[rev-vdW-DF2] the reaction N(CH3)2* → CH3NCH2* + H* on Al-terminated Ni2Al3(10-11) (remark: this method missed its lab check; the barrier may be too low, as DFT didn't follow the whole path): activation energy (E_a) relative to the adsorbed reactant state = 1.07 eV